First-principles data

| formula | symmetry | case | method | result |
|---|---|---|---|---|
| hexagonal Nb$_5$AlC$_2$ | P-6m2, hexagonal | - | MN12-SX | average DOS within approximately ±0.2 eV of the Fermi level 0.409 states/eV per atom |
| tetragonal Ti$_4$NbN$_4$ | I4/m, tetragonal | - | DFT-PBEsol | enthalpy of formation -1.7 eV atom⁻¹ |
| β-PbO | - | pressure: 4 GPa | rev-vdW-DF2 | electron effective mass 0.25 m₀ |
| hexagonal NaLiB$_2$C$_2$ | P-6m2, hexagonal | uniaxial strain ε = +2% along [0001] | DFT (r2SCAN) | lattice parameter along the a axis 2.774 Å; c-axis lattice parameter 31.21 Å; ρ 2.413 g/cm³; mean distance to the closest neighbouring atom 1.909 Å; shortest Li–neighbor distance in the first coordination shell 2.394 Å; longest Li–neighbour distance in the first coordination sphere 2.401 Å |